Within r2SCAN on r2SCAN+rVV10 geometries, a surface Ga atom (bonded to 3 As, and to Cl of the adsorbate; 0.7 Å below the adsorbate-free surface's top heavy atom) beside intact adsorbed Cl2 on pristine In0.5Ga0.5As(110) (coverage = 0.69/nm2) (remark: the alloy is an ordered stand-in; at best metastable, as a reacted form is lower) is found to have an initial-state Bader charge of Ga (no core hole) of 0.78 e and a QTAIM charge of Ga in the presence of the core hole, including the hole's charge of 0.71 e. Within r2SCAN meta-GGA, the In-H pair (In(Ga)–H(i)) in gallium mononitride (GaN) (charge -1, atom: Ga with 1 H at 1.84 Å and 4 N at 1.95 to 2.01 Å, 1.8 Å from the defect) is found to have a ground-state partial charge on gallium from Bader analysis of 1.63 e and a change in Ga Bader charge relative to the perfect crystal of 0.02 e. Within r2SCAN meta-GGA, Ga migration by the interstitial mechanism in W2C [P-31m] is found to have a Bader atomic charge of gallium in the transition-state configuration of -0.10 e, a magnetic moment of Ga at the transition state of 0 μ_B, a transition-state relaxation volume of 16.0 Å^3, a minimum Ga-W distance at the transition state of 2.28 Å and a minimum Ga-C distance at the transition state of 2.73 Å. Ga on As's site next to a vacancy of As in zinc-blende GaAs [F-43m] (charge +1) was studied in r2SCAN meta-GGA, where its Bader effective charge of an individual Ga atom at a distance of 3.5 Å from the defect center equals 0.45 e, its ⟨q_Bader⟩ over 2 As atoms at 5.0 Å from the defect centre equals -0.66 e, its Bader effective charge of an individual Ga atom at a distance of 5.0 Å from the defect center equals 0.59 e, its ⟨q_Bader⟩ over 2 As atoms at 5.1 Å from the defect centre equals -0.66 e, its Bader effective charge of an individual As atom at a distance of 5.3 Å from the defect center equals -0.64 e and its ⟨q_Bader⟩ over 2 As atoms at 5.6 Å from the defect centre equals -0.65 e. Within r2SCAN meta-GGA, Ga on the Nb site in columbium carbide (NbC) [Fm-3m] is found to have a q_Bader(Ga) of 1.46 e, a local magnetic moment on Ga of 0 μ_B, a defect relaxation volume of -1.2 Å^3 and a closest Ga-C contact of 2.21 Å. Within r2SCAN meta-GGA, Ga on the Au site in gold dialuminide (AuAl2) [Fm-3m] is found to have a q_Bader(Ga) of -2.55 e, a local magnetic moment on Ga of 0 μ_B, a defect relaxation volume of -0.1 Å^3 and a closest Ga-Al contact of 2.64 Å. Within r2SCAN meta-GGA, Pd on Ga's site in beta-Ga2O3 [C2/m] (charge +1, on the Ga site with 6 O at 1.94 to 2.07 Å, atom: Ga with 6 O at 1.91 to 2.12 Å, 3.1 Å from the defect) is found to have a ground-state partial charge on gallium from Bader analysis of 1.99 e and a change in Ga Bader charge relative to the perfect crystal of -0.01 e. (111) cleavage through a layer of substitutional Ga on Ir sites in iridium (Ir) [Fm-3m] (1 Ga per 4 primitive in-plane unit cells (planar density 3.91 × 10¹⁴ cm⁻²), electrically neutral cell, fracture plane between layers 2.22 Å apart, Ga inside the crystal before fracture) was studied in r2SCAN meta-GGA, where its q_Bader(Ga) equals 0.97 e, its closest Ga-Ir contact equals 2.72 Å and its length increase ΔL perpendicular to the sheet equals 0.02 Å.